Computed values

Calculations on O on C's site next to O on C's site in 3C-SiC (space group F-43m) (in its lowest form at each charge) with hybrid DFT (HSE06) (remark: the pair may not be bound; not checked against measurements) yield a change in defect formation energy at -1.5% volumetric strain under hydrostatic deformation, charge state +4, Fermi level at the VBM of -11 meV, a change in defect formation energy at +1.5% volumetric strain under hydrostatic deformation, charge state +4, Fermi level at the VBM of 2 meV, an E_f(ε) − E_f(0) for charge state q = +4 with EF at the VBM, biaxial strain ε = -2% in the (001) plane, most favorable orientation of 266 meV, an E_f(ε) − E_f(0) for charge state q = +4 with EF at the VBM, biaxial strain ε = +2% in the (001) plane, most favorable orientation of 534 meV, a strain-induced shift in formation energy for the lowest-energy defect orientation, uniaxial stress along [110], -1% strain, q = +4, EF = E_VBM of 249 meV and a strain-induced shift in formation energy for the lowest-energy defect orientation, uniaxial stress along [110], +1% strain, q = +4, EF = E_VBM of 116 meV. Calculations on S substituting for Cu in theta-CuAl2 with DFT (PBEsol) (remark: not checked against measurements) yield a ΔE^f (hydrostatic, ΔV/V0 = -1.5%) of 74 meV, a ΔE^f (hydrostatic, ΔV/V0 = +1.5%) of -77 meV, a strain-induced change in formation energy, (001) biaxial strain of -2% of 1 meV, a formation enthalpy change with uniaxial loading along [100] to -1% strain, for the preferred defect orientation of -3 meV and a formation enthalpy change with uniaxial loading along [100] to +1% strain, for the preferred defect orientation of -10 meV. With hybrid DFT (HSE06), we obtain for Nb substituting for Ga in indium gallium zinc oxide InGaZnO4 (space group P2/m) (cation-ordered structure, lowest-energy configuration for each charge state) (remark: not checked against measurements) a change in defect formation energy at -1.5% volumetric strain under hydrostatic deformation, charge state +2, Fermi level at the VBM of 199 meV, a change in defect formation energy at +1.5% volumetric strain under hydrostatic deformation, charge state +2, Fermi level at the VBM of -192 meV, an E_form(ε_biax = -2%) − E_form(ε_biax = 0), (001) plane, q = +2, EF = EV of -179 meV, an E_form(ε_biax = +2%) − E_form(ε_biax = 0), (001) plane, q = +2, EF = EV of 192 meV, a change in defect formation energy at -1% strain under uniaxial stress along [100], charge state +2, Fermi level at the VBM of -16 meV and a change in defect formation energy at +1% strain under uniaxial stress along [100], charge state +2, Fermi level at the VBM of 13 meV. Calculations on Pt on Hf's site in HfZrO4 (space group Pc) (an ordered alloy, in its lowest form at each charge) with hybrid DFT (HSE06) (remark: the supercell may bias an open shell's anisotropy; not checked against measurements) yield a change in defect formation energy at -1.5% volumetric strain under hydrostatic deformation, charge state -1, Fermi level at the VBM of 32 meV, a change in defect formation energy at +1.5% volumetric strain under hydrostatic deformation, charge state -1, Fermi level at the VBM of -32 meV, an E_form(ε_biax = -2%) − E_form(ε_biax = 0), (001) plane, q = -1, EF = EV of -88 meV, an E_form(ε_biax = +2%) − E_form(ε_biax = 0), (001) plane, q = -1, EF = EV of 30 meV, a change in defect formation energy at -1% strain under uniaxial stress along [100], charge state -1, Fermi level at the VBM of -11 meV and a change in defect formation energy at +1% strain under uniaxial stress along [100], charge state -1, Fermi level at the VBM of 5 meV. Calculations on N on Si's site in zinc-blende SiGe (space group F-43m) (an ordered alloy, in its lowest form at each charge) with hybrid DFT (HSE06) (remark: not checked against measurements) yield a change in defect formation energy at -1.5% volumetric strain under hydrostatic deformation, charge state 0 of -174 meV, a change in defect formation energy at +1.5% volumetric strain under hydrostatic deformation, charge state 0 of 164 meV, a formation energy shift for q = 0 under -2% in-plane biaxial strain on (001), energetically preferred orientation of -328 meV, a formation energy shift for q = 0 under +2% in-plane biaxial strain on (001), energetically preferred orientation of 258 meV, an E_form(ε = -1%) − E_form(ε = 0), uniaxial σ ∥ [110], q = 0, lowest-energy orientation of -75 meV and an E_form(ε = +1%) − E_form(ε = 0), uniaxial σ ∥ [110], q = 0, lowest-energy orientation of 64 meV. With hybrid DFT (HSE06), we obtain for Ti substituting for Si in beta-Si3N4 (minimum-energy configuration at every charge state) (remark: the supercell may bias an open shell's anisotropy; not checked against measurements) a change in defect formation energy at -1.5% volumetric strain under hydrostatic deformation, charge state -2, Fermi level at the VBM of 280 meV, a change in defect formation energy at +1.5% volumetric strain under hydrostatic deformation, charge state -2, Fermi level at the VBM of -285 meV, an E_form(ε_biax = +2%) − E_form(ε_biax = 0), (001) plane, q = -2, EF = EV of -496 meV, a strain-induced shift in formation energy for the lowest-energy defect orientation, uniaxial stress along [100], -1% strain, q = -2, EF = E_VBM of -8 meV and a strain-induced shift in formation energy for the lowest-energy defect orientation, uniaxial stress along [100], +1% strain, q = -2, EF = E_VBM of -166 meV. Calculations on a single vacancy adjacent to a H interstitial defect in cubic diamond (C) (minimum-energy configuration at every charge state) with hybrid DFT (HSE06) yield a change in defect formation energy at -1.5% volumetric strain under hydrostatic deformation, charge state +1, Fermi level at the VBM of 94 meV, a change in defect formation energy at +1.5% volumetric strain under hydrostatic deformation, charge state +1, Fermi level at the VBM of -104 meV, an E_f(ε) − E_f(0) for charge state q = +1 with EF at the VBM, biaxial strain ε = -2% in the (001) plane, most favorable orientation of 260 meV, an E_f(ε) − E_f(0) for charge state q = +1 with EF at the VBM, biaxial strain ε = +2% in the (001) plane, most favorable orientation of -64 meV, a strain-induced shift in formation energy for the lowest-energy defect orientation, uniaxial stress along [110], -1% strain, q = +1, EF = E_VBM of 37 meV and a strain-induced shift in formation energy for the lowest-energy defect orientation, uniaxial stress along [110], +1% strain, q = +1, EF = E_VBM of -54 meV. Calculations on a Zr monovacancy in zircon-type ZrSiO4 (minimum-energy configuration at every charge state) with hybrid DFT (HSE06) (remark: not checked against measurements) yield a change in defect formation energy at -1.5% volumetric strain under hydrostatic deformation, charge state -2, Fermi level at the VBM of 139 meV, a change in defect formation energy at +1.5% volumetric strain under hydrostatic deformation, charge state -2, Fermi level at the VBM of -196 meV, an E_form(ε_biax = -2%) − E_form(ε_biax = 0), (001) plane, q = -2, EF = EV of 24 meV, an E_form(ε_biax = +2%) − E_form(ε_biax = 0), (001) plane, q = -2, EF = EV of -355 meV, a strain-induced shift in formation energy for the lowest-energy defect orientation, uniaxial stress along [100], -1% strain, q = -2, EF = E_VBM of -36 meV and a strain-induced shift in formation energy for the lowest-energy defect orientation, uniaxial stress along [100], +1% strain, q = -2, EF = E_VBM of -126 meV. Calculations on Sc substituting for La in hexagonal La2O3 (minimum-energy configuration at every charge state) with hybrid DFT (HSE06) (remark: not checked against measurements) yield a change in defect formation energy at -1.5% volumetric strain under hydrostatic deformation, charge state 0 of -60 meV, a change in defect formation energy at +1.5% volumetric strain under hydrostatic deformation, charge state 0 of 40 meV, an E_form(ε_biax = -2%) − E_form(ε_biax = 0), (001) plane, q = 0 of -276 meV, an E_form(ε_biax = +2%) − E_form(ε_biax = 0), (001) plane, q = 0 of 208 meV, an E_form(ε = -1%) − E_form(ε = 0), uniaxial σ ∥ [100], q = 0, lowest-energy orientation of -26 meV and an E_form(ε = +1%) − E_form(ε = 0), uniaxial σ ∥ [100], q = 0, lowest-energy orientation of 15 meV. With hybrid DFT (HSE06), we obtain for a H interstitial defect adjacent to interstitial N in gallium nitride GaN (minimum-energy configuration at every charge state) (remark: not checked against measurements) a change in defect formation energy at -1.5% volumetric strain under hydrostatic deformation, charge state 0 of 257 meV, a change in defect formation energy at +1.5% volumetric strain under hydrostatic deformation, charge state 0 of -248 meV, an E_form(ε_biax = -2%) − E_form(ε_biax = 0), (001) plane, q = 0 of 500 meV, an E_form(ε_biax = +2%) − E_form(ε_biax = 0), (001) plane, q = 0 of -595 meV, an E_form(ε = -1%) − E_form(ε = 0), uniaxial σ ∥ [100], q = 0, lowest-energy orientation of 28 meV and an E_form(ε = +1%) − E_form(ε = 0), uniaxial σ ∥ [100], q = 0, lowest-energy orientation of -142 meV. With RPBE, we obtain for In on Co's site in Co (space group Fm-3m) (remark: this method missed its lab check) a ΔE^f (hydrostatic, ΔV/V0 = -1.5%) of 170 meV, a ΔE^f (hydrostatic, ΔV/V0 = +1.5%) of -164 meV, a strain-induced change in formation energy, (111) biaxial strain of -2% of 340 meV, a strain-induced change in formation energy, (111) biaxial strain of +2% of -308 meV, a formation energy relative to the unstrained crystal at -1% strain under [100] uniaxial stress of 30 meV and a formation energy relative to the unstrained crystal at +1% strain under [100] uniaxial stress of -30 meV. With hybrid DFT (HSE06), we obtain for substitutional Ir in Si (minimum-energy configuration at every charge state) a change in defect formation energy at -1.5% volumetric strain under hydrostatic deformation, charge state +1, Fermi level at the VBM of -23 meV, a change in defect formation energy at +1.5% volumetric strain under hydrostatic deformation, charge state +1, Fermi level at the VBM of 24 meV, an E_f(ε) − E_f(0) for charge state q = +1 with EF at the VBM, biaxial strain ε = -2% in the (001) plane, most favorable orientation of 41 meV, an E_f(ε) − E_f(0) for charge state q = +1 with EF at the VBM, biaxial strain ε = +2% in the (001) plane, most favorable orientation of 195 meV, a strain-induced shift in formation energy for the lowest-energy defect orientation, uniaxial stress along [110], -1% strain, q = +1, EF = E_VBM of 63 meV and a strain-induced shift in formation energy for the lowest-energy defect orientation, uniaxial stress along [110], +1% strain, q = +1, EF = E_VBM of 47 meV. Calculations on F substituting for O adjacent to an O monovacancy in rutile SnO2 (minimum-energy configuration at every charge state) with hybrid DFT (HSE06) (remark: not checked against measurements) yield a change in defect formation energy at -1.5% volumetric strain under hydrostatic deformation, charge state +1, Fermi level at the VBM of 49 meV, a change in defect formation energy at +1.5% volumetric strain under hydrostatic deformation, charge state +1, Fermi level at the VBM of -69 meV, an E_form(ε_biax = -2%) − E_form(ε_biax = 0), (001) plane, q = +1, EF = EV of 194 meV, an E_form(ε_biax = +2%) − E_form(ε_biax = 0), (001) plane, q = +1, EF = EV of -339 meV, a strain-induced shift in formation energy for the lowest-energy defect orientation, uniaxial stress along [100], -1% strain, q = +1, EF = E_VBM of 24 meV and a strain-induced shift in formation energy for the lowest-energy defect orientation, uniaxial stress along [100], +1% strain, q = +1, EF = E_VBM of -35 meV. With DFT (PBEsol), we obtain for substitutional Y in Ir (remark: this method missed its lab check) a ΔE^f (hydrostatic, ΔV/V0 = -1.5%) of 271 meV, a ΔE^f (hydrostatic, ΔV/V0 = +1.5%) of -271 meV, a strain-induced change in formation energy, (111) biaxial strain of -2% of 534 meV, a strain-induced change in formation energy, (111) biaxial strain of +2% of -547 meV, a formation energy relative to the unstrained crystal at -1% strain under [100] uniaxial stress of 75 meV and a formation energy relative to the unstrained crystal at +1% strain under [100] uniaxial stress of -81 meV. With hybrid DFT (HSE06), we obtain for Cd substituting for Hf in monoclinic HfO2 (space group P21/c) (minimum-energy configuration at every charge state) (remark: not checked against measurements) a change in defect formation energy at -1.5% volumetric strain under hydrostatic deformation, charge state 0 of 148 meV, a change in defect formation energy at +1.5% volumetric strain under hydrostatic deformation, charge state 0 of -140 meV, an E_form(ε_biax = -2%) − E_form(ε_biax = 0), (001) plane, q = 0 of 331 meV, an E_form(ε_biax = +2%) − E_form(ε_biax = 0), (001) plane, q = 0 of -380 meV, a change in defect formation energy at -1% strain under uniaxial stress along [100], charge state 0 of 81 meV and a change in defect formation energy at +1% strain under uniaxial stress along [100], charge state 0 of -83 meV. Calculations on Cl on N's site in wurtzite AlN (space group P63mc) (in its lowest form at each charge) with hybrid DFT (HSE06) (remark: not checked against measurements) yield a change in defect formation energy at -1.5% volumetric strain under hydrostatic deformation, charge state +1, Fermi level at the VBM of 278 meV, a change in defect formation energy at +1.5% volumetric strain under hydrostatic deformation, charge state +1, Fermi level at the VBM of -274 meV, an E_form(ε_biax = -2%) − E_form(ε_biax = 0), (001) plane, q = +1, EF = EV of 322 meV, an E_form(ε_biax = +2%) − E_form(ε_biax = 0), (001) plane, q = +1, EF = EV of -352 meV, a strain-induced shift in formation energy for the lowest-energy defect orientation, uniaxial stress along [100], -1% strain, q = +1, EF = E_VBM of 40 meV and a strain-induced shift in formation energy for the lowest-energy defect orientation, uniaxial stress along [100], +1% strain, q = +1, EF = E_VBM of -66 meV. Calculations on F substituting for O adjacent to an O monovacancy in θ-Al2O3 (space group C2/m) (minimum-energy configuration at every charge state) with hybrid DFT (HSE06) (remark: not checked against measurements) yield a change in defect formation energy at -1.5% volumetric strain under hydrostatic deformation, charge state +1, Fermi level at the VBM of -16 meV, a change in defect formation energy at +1.5% volumetric strain under hydrostatic deformation, charge state +1, Fermi level at the VBM of 6 meV, an E_form(ε_biax = -2%) − E_form(ε_biax = 0), (001) plane, q = +1, EF = EV of -104 meV, an E_form(ε_biax = +2%) − E_form(ε_biax = 0), (001) plane, q = +1, EF = EV of 55 meV, a change in defect formation energy at -1% strain under uniaxial stress along [100], charge state +1, Fermi level at the VBM of 14 meV and a change in defect formation energy at +1% strain under uniaxial stress along [100], charge state +1, Fermi level at the VBM of -23 meV. Calculations on Tc substituting for In in c-In2O3 (minimum-energy configuration at every charge state) with hybrid DFT (HSE06) (remark: the supercell may bias an open shell's anisotropy; not checked against measurements) yield a change in defect formation energy at -1.5% volumetric strain under hydrostatic deformation, charge state +3, Fermi level at the VBM of 19 meV, a change in defect formation energy at +1.5% volumetric strain under hydrostatic deformation, charge state +3, Fermi level at the VBM of -26 meV, an E_f(ε) − E_f(0) for charge state q = +3 with EF at the VBM, biaxial strain ε = -2% in the (001) plane, most favorable orientation of 84 meV, an E_f(ε) − E_f(0) for charge state q = +3 with EF at the VBM, biaxial strain ε = +2% in the (001) plane, most favorable orientation of -14 meV, a strain-induced shift in formation energy for the lowest-energy defect orientation, uniaxial stress along [110], -1% strain, q = +3, EF = E_VBM of 14 meV and a strain-induced shift in formation energy for the lowest-energy defect orientation, uniaxial stress along [110], +1% strain, q = +3, EF = E_VBM of -15 meV. Calculations on Ti substituting for Ga adjacent to interstitial O in monoclinic Ga2O3 (minimum-energy configuration at every charge state) with hybrid DFT (HSE06) (remark: not checked against measurements) yield a change in defect formation energy at -1.5% volumetric strain under hydrostatic deformation, charge state -1, Fermi level at the VBM of 210 meV, a change in defect formation energy at +1.5% volumetric strain under hydrostatic deformation, charge state -1, Fermi level at the VBM of -205 meV, an E_form(ε_biax = +2%) − E_form(ε_biax = 0), (001) plane, q = -1, EF = EV of -500 meV, a change in defect formation energy at -1% strain under uniaxial stress along [100], charge state -1, Fermi level at the VBM of 22 meV and a change in defect formation energy at +1% strain under uniaxial stress along [100], charge state -1, Fermi level at the VBM of -24 meV. Calculations on B substituting for Si adjacent to a H interstitial defect in HfSiO4 (space group I41/amd) (minimum-energy configuration at every charge state) with hybrid DFT (HSE06) (remark: the pair may not be bound; not checked against measurements) yield a change in defect formation energy at -1.5% volumetric strain under hydrostatic deformation, charge state -2, Fermi level at the VBM of 64 meV, a change in defect formation energy at +1.5% volumetric strain under hydrostatic deformation, charge state -2, Fermi level at the VBM of -81 meV, an E_form(ε_biax = -2%) − E_form(ε_biax = 0), (001) plane, q = -2, EF = EV of -12 meV, an E_form(ε_biax = +2%) − E_form(ε_biax = 0), (001) plane, q = -2, EF = EV of -79 meV, a strain-induced shift in formation energy for the lowest-energy defect orientation, uniaxial stress along [100], -1% strain, q = -2, EF = E_VBM of -28 meV and a strain-induced shift in formation energy for the lowest-energy defect orientation, uniaxial stress along [100], +1% strain, q = -2, EF = E_VBM of -46 meV. Calculations on F substituting for O adjacent to an O monovacancy in monoclinic ZrO2 (minimum-energy configuration at every charge state) with hybrid DFT (HSE06) (remark: the supercell may bias an open shell's anisotropy; not checked against measurements) yield a change in defect formation energy at -1.5% volumetric strain under hydrostatic deformation, charge state 0 of 3 meV, a change in defect formation energy at +1.5% volumetric strain under hydrostatic deformation, charge state 0 of -10 meV, an E_form(ε_biax = -2%) − E_form(ε_biax = 0), (001) plane, q = 0 of 22 meV, an E_form(ε_biax = +2%) − E_form(ε_biax = 0), (001) plane, q = 0 of -102 meV, a change in defect formation energy at -1% strain under uniaxial stress along [100], charge state 0 of 1 meV and a change in defect formation energy at +1% strain under uniaxial stress along [100], charge state 0 of -8 meV. Calculations on Ti on Ru's site in hcp Ru (space group P63/mmc) with DFT (PBEsol) (remark: this method missed its lab check) yield a ΔE^f (hydrostatic, ΔV/V0 = -1.5%) of 51 meV, a ΔE^f (hydrostatic, ΔV/V0 = +1.5%) of -54 meV, a strain-induced change in formation energy, (001) biaxial strain of -2% of 53 meV, a strain-induced change in formation energy, (001) biaxial strain of +2% of -75 meV, a formation energy relative to the unstrained crystal at -1% strain under [100] uniaxial stress of 9 meV and a formation energy relative to the unstrained crystal at +1% strain under [100] uniaxial stress of -13 meV. With hybrid DFT (HSE06), we obtain for an O monovacancy in rhombohedral LaAlO3 (minimum-energy configuration at every charge state) (remark: rough, as the host's stress is far from linear; not checked against measurements) a change in defect formation energy at -1.5% volumetric strain under hydrostatic deformation, charge state +2, Fermi level at the VBM of 2 meV, a change in defect formation energy at +1.5% volumetric strain under hydrostatic deformation, charge state +2, Fermi level at the VBM of -8 meV, an E_form(ε_biax = +2%) − E_form(ε_biax = 0), (001) plane, q = +2, EF = EV of 149 meV, a strain-induced shift in formation energy for the lowest-energy defect orientation, uniaxial stress along [100], -1% strain, q = +2, EF = E_VBM of 150 meV and a strain-induced shift in formation energy for the lowest-energy defect orientation, uniaxial stress along [100], +1% strain, q = +2, EF = E_VBM of 71 meV. With DFT (PBEsol), we obtain for Si on Ti's site in C54 TiSi2 (space group Fddd) (remark: not checked against measurements) a ΔE^f (hydrostatic, ΔV/V0 = -1.5%) of -6 meV, a ΔE^f (hydrostatic, ΔV/V0 = +1.5%) of -5 meV, a strain-induced change in formation energy, (001) biaxial strain of -2% of -158 meV, a strain-induced change in formation energy, (001) biaxial strain of +2% of 58 meV, a formation energy relative to the unstrained crystal at -1% strain under [100] uniaxial stress of -53 meV and a formation energy relative to the unstrained crystal at +1% strain under [100] uniaxial stress of 35 meV. Calculations on Co substituting for Al in B2 RuAl (space group Pm-3m) with DFT (PBEsol) (remark: not checked against measurements) yield a ΔE^f (hydrostatic, ΔV/V0 = -1.5%) of -47 meV, a ΔE^f (hydrostatic, ΔV/V0 = +1.5%) of 46 meV, a strain-induced change in formation energy, (001) biaxial strain of -2% of -77 meV, a strain-induced change in formation energy, (001) biaxial strain of +2% of 58 meV, a formation energy relative to the unstrained crystal at -1% strain under [100] uniaxial stress of -12 meV and a formation energy relative to the unstrained crystal at +1% strain under [100] uniaxial stress of 10 meV. Calculations on Cl substituting for O in cubic Y2O3 (space group Ia-3) (minimum-energy configuration at every charge state) with hybrid DFT (HSE06) (remark: the supercell may bias an open shell's anisotropy; not checked against measurements) yield a change in defect formation energy at -1.5% volumetric strain under hydrostatic deformation, charge state 0 of 197 meV, a change in defect formation energy at +1.5% volumetric strain under hydrostatic deformation, charge state 0 of -195 meV, a formation energy shift for q = 0 under -2% in-plane biaxial strain on (001), energetically preferred orientation of 189 meV, a formation energy shift for q = 0 under +2% in-plane biaxial strain on (001), energetically preferred orientation of -325 meV, an E_form(ε = -1%) − E_form(ε = 0), uniaxial σ ∥ [110], q = 0, lowest-energy orientation of 10 meV and an E_form(ε = +1%) − E_form(ε = 0), uniaxial σ ∥ [110], q = 0, lowest-energy orientation of -120 meV. Calculations on As on O's site in wurtzite ZnO (space group P63mc) (in its lowest form at each charge) with hybrid DFT (HSE06) (remark: not checked against measurements) yield a change in defect formation energy at -1.5% volumetric strain under hydrostatic deformation, charge state -1, Fermi level at the VBM of 224 meV, a change in defect formation energy at +1.5% volumetric strain under hydrostatic deformation, charge state -1, Fermi level at the VBM of -221 meV, an E_form(ε_biax = -2%) − E_form(ε_biax = 0), (001) plane, q = -1, EF = EV of 270 meV, an E_form(ε_biax = +2%) − E_form(ε_biax = 0), (001) plane, q = -1, EF = EV of -315 meV, a strain-induced shift in formation energy for the lowest-energy defect orientation, uniaxial stress along [100], -1% strain, q = -1, EF = E_VBM of 22 meV and a strain-induced shift in formation energy for the lowest-energy defect orientation, uniaxial stress along [100], +1% strain, q = -1, EF = E_VBM of -60 meV. Calculations on F substituting for O adjacent to an O monovacancy in rutile GeO2 (space group P42/mnm) (minimum-energy configuration at every charge state) with hybrid DFT (HSE06) (remark: the supercell may bias an open shell's anisotropy; not checked against measurements) yield a change in defect formation energy at -1.5% volumetric strain under hydrostatic deformation, charge state 0 of 216 meV, a change in defect formation energy at +1.5% volumetric strain under hydrostatic deformation, charge state 0 of -232 meV, an E_form(ε_biax = -2%) − E_form(ε_biax = 0), (001) plane, q = 0 of 502 meV, an E_form(ε_biax = +2%) − E_form(ε_biax = 0), (001) plane, q = 0 of -590 meV, an E_form(ε = -1%) − E_form(ε = 0), uniaxial σ ∥ [100], q = 0, lowest-energy orientation of 72 meV and an E_form(ε = +1%) − E_form(ε = 0), uniaxial σ ∥ [100], q = 0, lowest-energy orientation of -82 meV. Calculations on substitutional Li in Ag with DFT (PBEsol) (remark: this method missed its lab check) yield a ΔE^f (hydrostatic, ΔV/V0 = -1.5%) of -26 meV, a ΔE^f (hydrostatic, ΔV/V0 = +1.5%) of 21 meV, a strain-induced change in formation energy, (111) biaxial strain of -2% of -50 meV, a strain-induced change in formation energy, (111) biaxial strain of +2% of 26 meV, a formation energy relative to the unstrained crystal at -1% strain under [100] uniaxial stress of -3 meV and a formation energy relative to the unstrained crystal at +1% strain under [100] uniaxial stress of 2 meV. With DFT (PBEsol), we obtain for Rh substituting for Ta in WC-type TaN (remark: not checked against measurements) a ΔE^f (hydrostatic, ΔV/V0 = -1.5%) of 7 meV, a ΔE^f (hydrostatic, ΔV/V0 = +1.5%) of -13 meV, a strain-induced change in formation energy, (001) biaxial strain of -2% of 22 meV, a strain-induced change in formation energy, (001) biaxial strain of +2% of -110 meV, a formation energy relative to the unstrained crystal at -1% strain under [100] uniaxial stress of 9 meV and a formation energy relative to the unstrained crystal at +1% strain under [100] uniaxial stress of -14 meV.